{"compound": "ordered Hf0.25Ti0.75O2", "space_group": "Immm, orthorhombic", "system": "(001) in-plane biaxial strain of +1.5%", "method": "AM05", "volume [Å³/atom]": 11.1}
{"compound": "ordered Mg0.25Cd0.25Zn0.5O", "space_group": "Pm, monoclinic", "system": "[100], [010] shear strain component = +4.5%", "method": "r2SCAN+D3(BJ)", "mean electron effective mass [m_e]": 0.22}